Calculated properties

When LaHfNbO6 (P-31c) (-0.5% biaxial strain in the (0001) plane) is calculated with r²SCAN-L, the energy difference ΔE with respect to the unstrained lattice is 0.782 meV atom⁻¹ and the mean in-plane stress σ∥ (positive = tensile) is -1.446 GPa.